Computed values

With TASK, we obtain for O vacancy with added H near the amorphous HfO2/amorphous SiO2 interface (model 2) (1.0 Å into the amorphous HfO2 from interface 1) (remark: one site in one model; a metastable level in HSE06; the passivant doesn't stay bonded at the defect; its depth differs with its charge; the same calculation in HSE06 missed its lab check) a transition level above valence band of amorphous HfO2 (+2/+1) of 1.01 eV.
Calculations on O_i near the a-HfO2/a-Al2O3 interface (3.2 Å into the amorphous HfO2 from interface 2, bonded to 1 Al + 1 Hf + 1 O at charge +2, bonded to 1 Al + 2 Hf at charge -2) with r2SCAN meta-GGA (remark: one site in one model; one charge is only metastable; the glass itself may hold the carrier; includes a wider rearrangement of the stack; not converged with the cell's size; its depth differs with its charge; the same calculation in HSE06 missed its lab check) yield a transition level above valence band of amorphous HfO2 (+2/+1) of -0.24 eV.